{"formula": "Mg2CdZnTe4", "sg": "Pm", "case": "neutral Te-on-Mg antisite (site 1 of 2), 32-atom cell", "xc": "DFT (PBEsol)", "mean outward shift of the defect site's first shell of neighbours [Å]": 0.169, "largest shift of a host atom [Å]": 0.352}
{"formula": "Hf5Ga3", "sg": "P63/mcm", "case": "neutral Hf vacancy (15-fold site), 32-atom cell", "xc": "DFT (PBEsol)", "mean outward shift of the defect site's first shell of neighbours [Å]": -0.017, "largest shift of a host atom [Å]": 0.360}